Formula	Space group	System	Method	Remark	Result
Cu₂CdSiS₂Te₂	Fmm2	-	M08-SO	-	calculated band gap 3.09 eV
PZT 50/50	Cm	Sb substitutional on Zr (Sb(Zr)), sublattice concentration 1/4	DFT-HSE06	doubtful: it includes the strain energy of another functional's geometry	substitution energy 8.11 eV
BaYZn₂Ge₂	P3̄m1	(112̄0) face, t_film = 4.2 Å	rev-vdW-DF2	doubtful: it includes the strain energy of another functional's geometry	surface energy 1.01 J/m²
Cd₃Zn₅Te₈	Pmm2	Cl substitutional on Te (Cl(Te)) (site 5 of 6), sublattice concentration 1/16	DFT-HSE06	-	calculated widest gap near the Fermi level 1.542 eV; calculated gap between filled and empty levels 0.000 eV
VTa₂NbC₄	R3̄m	(112̄0) face, t_film = 7.7 Å	HSE12	-	density of states within about 0.2 eV of the Fermi level 0.292 states/eV per atom
La₆GeSe₅	C2/m	S substitutional on Se (S(Se)) (site 3 of 3), sublattice concentration 1/15	DFT-r2SCAN	-	density of states within about 0.4 eV of the Fermi level 0.492 states/eV per atom
RhClI₂	C2/m	atomically thin sheet, 2-layer-thick film	rVV10	-	mean electron mass 1.53 electron masses
Ti₃Pd₅	P4/mmm	Na substitutional on Ti (Na(Ti)) (next to 10 Pd and 4 Ti), sublattice concentration 1/12	DFT-r2SCAN	-	substitution energy 2.60 eV
Ba₃Ta₂O₇	I4/mmm	-	DFT-PBEsol	-	elastic constant C33 255.0 GPa; elastic constant C44 49.55 GPa; Poisson's ratio (Hill average) 0.295
InGa2AlS6	C2/c	(001) surface, 6.2 Å film	DFT (LDA)	-	electron affinity 4.40 eV
Sr2Ni4GeSi	P-3m1	(10-10) surface, 3.5 Å film	HISS	-	calculated band gap 0.00 eV
TiNb	P4/nmm	-	PET-OMat-S (machine-learned potential)	-	volume 17.8 Å³ per atom
MgPbSe₂	R3m	Bi substitutional on Mg (Bi(Mg)), sublattice concentration 1/7	PET-OMat-S (machine-learned potential)	-	substitution energy 1.97 eV
In₃Ga₃As₂Sb₄	Cm	Si substitutional on Ga (Si(Ga)) (site 2 of 3), 16.7% Si doping	DFT-HSE06	-	calculated gap between filled and empty levels 0.000 eV
Fe₆GeGa	P6̄m2	-	MS-PBEl	-	calculated band gap 0.00 eV
TbScGe	I4/mmm	(001) face, t_film = 7.7 Å	DFT-r2SCAN	-	density of states within about 0.2 eV of the Fermi level 2.300 states/eV per atom; spin polarisation near the Fermi level -63.43 %; largest spin moment on one atom 5.808 μB